Within HSE06@PBE, ferroelectric lithium metaniobate is found to have a calculated band gap of 5.45 eV. In the lab, it shows an optical gap of 3.8 eV (single crystal, approximate, absorption edge at 330 nm).